Computed values

Formula, System, Method, Remark, Result
missing Si atom near the SiO₂/4H-SiC(112̄0) interface, "0.7 Å into the 4H-SiC from interface 1, at a site bonded to 3 C + 1 O", HISS, one site in one model; the defect moves or rebonds away from this site; includes a wider rearrangement of the stack; its rebonding leaves an atom further out short of a bond; the same calculation in HSE06 missed its lab check, (+1/-1) charge transition level above the VBM of 4H-SiC 3.32 eV; (-1/-3) charge transition level above the VBM of 4H-SiC 3.55 eV
C in place of Si close to the boundary between the Al₂O₃ film and the 4H-SiC(0001) substrate, "0.6 Å into the 4H-SiC from interface 2, the C face, (000-1), of 4H-SiC against Al2O3, at a site bonded to 4 C", r2SCAN, one site in one model; includes a wider rearrangement of the stack; the same calculation in HSE06 missed its lab check, (+2/+1) charge transition level above the VBM of 4H-SiC 1.15 eV; (+1/-1) charge transition level above the VBM of 4H-SiC 1.02 eV